compound; space group; system; functional; remark; atomic volume [A^3/atom]
Fe2CoPtNi2; P4mm; -1.6% biaxial strain in the (110) plane; HSE06; doubtful: it relaxed to a cell whose proportions differ from the given one's by over 8%; 12.5
orthorhombic PbHf₃O₈; Immm; -; PET-MAD-S 1.6 (machine-learned potential); -; 12.9
cubic perovskite caesium calcium chloride; -; -; PET-OMAD-S (machine-learned potential); -; 30.6
tetragonal Cr₂La₂O₃S₂; I4/mmm; -; HSE06; not the ground state; 16.7